{"formula": "gas-phase dissociative ionization e⁻ + AlMe2(SH) → AlMe(SH)⁺ + CH3 + 2 e⁻", "xc": "B2GP-PLYP-D3(BJ)//ωB97X-D3(BJ)", "remark": "not checked against measurements", "thermodynamic threshold (T = 0 K) [eV]": 10.08}
{"formula": "a-SiOCN containing 11 at.% H (Si₄₀O₄₀N₁₈C₁₀H₁₄ cell)", "case": "reaction Si-C + HF → Si-F + H-C of one molecule with one Si-C bond, at one 1.88 Å bond picked as typical, with the attacked Si bonded to 2 O, 1 N and 1 C, and the leaving C to 2 H and 2 Si at angles of 106°, 106° and 129° to the bond, with the molecule beside it, before it reacts", "xc": "r2SCAN+rVV10", "remark": "the glass is a bond-switching model", "separation between the Si under attack and the departing C [Å]": 1.88, "Si–F distance (attacked atom to the molecule's F) [Å]": 3.24, "separation between the incoming molecule's F and the transferred H [Å]": 0.96, "d(C_leaving–H_transferred) [Å]": 3.78}
{"formula": "beta-silicon carbide", "case": "B at the Si position, charge -1, defect conc. 1E20 cm-3, w/o free-carrier scattering", "xc": "PBEsol (partly with r2SCAN force constants) + T-matrix and Boltzmann transport", "remark": "the same calculation in r2SCAN missed its lab check on dopants that give free carriers", "phonon thermal conductivity at 300 K with the defect's mass mismatch but unchanged force constants [W m⁻¹ K⁻¹]": 403}
{"formula": "β-ZrF₄(100) surface", "case": "reaction Zr* + 4 F* + 2 THF(g) → Zr vacancy + ZrF4(THF)2(g) at a top Zr atom (originally bonded to 6 F), cell area 1.54 nm²", "xc": "RPBE//r2SCAN+rVV10", "remark": "not checked against measurements", "overall reaction energy, normalized per atom removed [eV]": -0.11}
{"formula": "low-density a-InGaZnO₄ model with ρ = 4.75 g·cm⁻³", "case": "O atom (bonded to 3 In and 1 Zn; 3.91 Å from the defect) at interstitial H (charge -1; as H on metal; nearest metals Ga at 1.6 Å, In at 2.6 Å, Zn at 2.7 Å, In at 3.4 Å and Ga at 3.6 Å)", "xc": "LAK on r2SCAN geometries", "remark": "such values missed their lab check; a learned potential made the glass; usually not the lowest form at this charge", "electric quadrupole coupling constant C_Q of the O-17 nucleus [MHz]": 1.45}
{"formula": "cyclo[CH₂CH₂CH₂CH₂CH₂CH₂CHCH]* → cyclo[CH₂CH₂CH₂CHCH₂CH₂CHCH]* + H* on Rh(111)", "xc": "rev-vdW-DF2", "length of the breaking C-H bond in the transition state [Å]": 1.59, "rigid-slab imaginary frequency at the first-order saddle point, given as a positive number [1/cm]": 627, "net adsorbate charge at the transition state from Bader analysis [e]": -0.04, "ZPE difference between transition state and initial state [eV]": -0.22}
{"formula": "NH₂/NH-terminated amorphous Si₃N₄ (4.3 NH₂/nm², 4.3 NH/nm²)", "case": "reaction N-H* + Ru(EtCp)2 → N-Ru(EtCp)* + EtCpH (Ru(EtCp)2 = bis(ethylcyclopentadienyl)ruthenium) at a full inhibitor layer of acetic acid (bound by AcOH + NH2* → C2H3O2* + NH3; 4.3 per nm²), less one molecule per cell,, supercell area of 1.16 nm²", "xc": "HSE06-D3(BJ)//r2SCAN+rVV10", "remark": "not checked against measurements; its edge-sharing tetrahedra may be unusually reactive; one patch of a glass that a learned potential made; the separated products may be too high; the slab has a lower form", "energy of the separated products relative to the separated reactants [eV]": 2.73}
{"formula": "gas-phase reaction Mo(N(CH3)2)4 → MoH(N(CH3)2)3 + CH3NCH2", "xc": "rev-vdW-DF2//PBE0-D3(BJ)", "remark": "the same calculation in ωB97M-V missed its lab check on main-group barriers; the saddle lies below the separated products; the products need a change of spin", "activation enthalpy at 298 K (one step) [kJ/mol]": 81.0}